First-principles data

- YZn(100) (Pm-3m)/Ba<sub>4</sub>As<sub>2</sub>O(001) (I4/mmm): r2SCAN+rVV10 with HSE06 band edges (remark: this method failed a lab check: a barrier's change between two metals on one substrate) electron barrier 0.667 eV, hole barrier 0.466 eV
- Ti<sub>2</sub>AlN(0001) (P6<sub>3</sub>/mmc)/ZnSe(111)B (F-43m), lattice match 2: r2SCAN+rVV10 with HSE06 band edges (remark: this method failed a lab check: a barrier's change between two metals on one substrate) electron barrier 0.800 eV, hole barrier 1.54 eV
- monolayer SnS on Au(111): r2SCAN+rVV10 with HSE06 band edges (remark: this method failed a lab check: a barrier's change between two contacts, against spectra) electron barrier 1.17 eV, hole barrier 0.966 eV
- Im-3m Fe(100) on I-42m Cu2ZnGeSe4(001): r2SCAN+rVV10 with HSE06 band edges (remark: this method failed a lab check: a barrier's change between two metals on one substrate) electron barrier 0.361 eV, hole barrier 0.435 eV
- Zr(0001) (P6<sub>3</sub>/mmc)/SrS<sub>2</sub>(112) (I4/mcm): r2SCAN+rVV10 with HSE06 band edges (remark: this method failed a lab check: a barrier's change between two metals on one substrate) electron barrier 0.642 eV, hole barrier 1.73 eV
- PdSi(101) (Pnma)/KErS<sub>2</sub>(0001) (R-3m): r2SCAN+rVV10 with HSE06 band edges (remark: this method failed a lab check: a barrier's change between two metals on one substrate; 4f levels left out) electron barrier 2.94 eV, hole barrier 0.261 eV
- P42/mnm MoO2(101) on R-3m Sr3V2O8(01-12), fit 3: r2SCAN+rVV10 with HSE06 band edges (remark: this method failed a lab check: a barrier's change between two metals on one substrate) electron barrier 1.06 eV, hole barrier 4.17 eV
- Ta<sub>2</sub>O<sub>5</sub>(100) covered by Bi(0001): r2SCAN+rVV10 with HSE06 band edges electron barrier 0.571 eV
- ZrIr<sub>3</sub>(100) (Pm-3m)/Sr<sub>3</sub>Ti<sub>2</sub>O<sub>7</sub>(001) (I4/mmm): r2SCAN+rVV10 with HSE06 band edges (remark: this method failed a lab check: a barrier's change between two metals on one substrate) electron barrier 0.155 eV, hole barrier 3.30 eV
- Fm-3m VN(100) on P4/nmm AgLaOS(001): r2SCAN+rVV10 with HSE06 band edges (remark: this method failed a lab check: a barrier's change between two metals on one substrate) electron barrier 1.76 eV, hole barrier 0.638 eV
- Fm-3m Cu(100) on P4/nmm PrOI(001): r2SCAN+rVV10 with HSE06 band edges (remark: this method failed a lab check: a barrier's change between two metals on one substrate; 4f levels left out) electron barrier 1.16 eV, hole barrier 3.16 eV
- Fm-3m HfN(100) on P21 HfZrO4(001) [ferroelectric hafnia (100)]: r2SCAN+rVV10 with HSE06 band edges (remark: this method failed a lab check: a barrier's change between two metals on one substrate) electron barrier 1.03 eV, hole barrier 4.69 eV
- Pm-3m NiAl(110) on I4/mmm Sr4As2O(101), fit 3: r2SCAN+rVV10 with HSE06 band edges (remark: this method failed a lab check: a barrier's change between two metals on one substrate) electron barrier 0.455 eV, hole barrier 1.29 eV
- Ni<sub>3</sub>S<sub>2</sub>(10-11) (R32)/CaP(10-10) (P-62m): r2SCAN+rVV10 with HSE06 band edges (remark: this method failed a lab check: a barrier's change between two metals on one substrate) electron barrier 0.756 eV, hole barrier 0.271 eV
- PtSi(100) (Pnma)/SrBi<sub>2</sub>O<sub>4</sub>(100) (C2/m): r2SCAN+rVV10 with HSE06 band edges (remark: this method failed a lab check: a barrier's change between two metals on one substrate) electron barrier 0.801 eV, hole barrier 2.73 eV
- tetragonal zirconia-structured HfO<sub>2</sub>(001) covered by Mo(110): r2SCAN+rVV10 with HSE06 band edges electron barrier 2.04 eV
- LiPb(11-20) (R-3m)/SrIn<sub>2</sub>P<sub>2</sub>(0001) (P6<sub>3</sub>/mmc): r2SCAN+rVV10 with HSE06 band edges (remark: this method failed a lab check: a barrier's change between two metals on one substrate) electron barrier 0.860 eV, hole barrier 0.142 eV
- MnPt(110) (P4/mmm)/GaAs(110) (F-43m), lattice match 2: r2SCAN+rVV10 with HSE06 band edges (remark: this method failed a lab check: a barrier's change between two metals on one substrate) electron barrier 0.552 eV, hole barrier 0.754 eV
- baddeleyite-structured ZrO<sub>2</sub>(−111) covered by Au(111): r2SCAN+rVV10 with HSE06 band edges electron barrier 1.96 eV; vs observed: Au on ZrO2: Schottky barrier for electrons 3.5 eV (ALD film on (100) Si, internal photoemission)
- HfH<sub>2</sub>(101) (I4/mmm)/SiO<sub>2</sub>(100) (P4<sub>1</sub>2<sub>1</sub>2), lattice match 2: r2SCAN+rVV10 with HSE06 band edges (remark: this method failed a lab check: a barrier's change between two metals on one substrate) electron barrier 3.50 eV, hole barrier 4.06 eV
- CoSi on CdS(10-10): r2SCAN with HSE06 band edges (remark: this method failed a lab check: a barrier's change between two contacts on one III–V crystal; this method failed a lab check: a barrier's change between two nitrides or other such compounds on Si or Ge) electron barrier 0.450 eV, hole barrier 1.71 eV
- SnO2-terminated BaSnO<sub>3</sub>(001) covered by Co(0001): r2SCAN+rVV10 with HSE06 band edges electron barrier -0.139 eV
- monolayer WSe2 on AuAl2(111): r2SCAN+rVV10 with HSE06 band edges (remark: this method failed a lab check: a barrier's change between two contacts, against spectra) electron barrier 0.732 eV, hole barrier 1.02 eV
- Ir<sub>2</sub>P(111) (Fm-3m)/NaHF<sub>2</sub>(01-12) (R-3m): r2SCAN+rVV10 with HSE06 band edges (remark: this method failed a lab check: a barrier's change between two metals on one substrate) electron barrier 3.91 eV, hole barrier 5.50 eV